DFT results

crystal & space group & case & functional & remark & change in the relaxed work of separation per Sn atom (its segregation energy from the crystal to the new surface, negative if it embrittles) [eV] & relative change in the relaxed work of separation (from the pure crystal's) [%] \\
\hline
iridium & No. 225 & cleavage along a (111) plane doped with Sn at Ir sites, Sn areal density 3.91 nm⁻², i.e. 1 per 4 in-plane primitive cells, uncharged cell, interlayer spacing 2.22 Å at the cut & RPBE on rescaled r2SCAN geometries & the same calculation in r2SCAN missed its lab check & -1.69 & -24.9 \\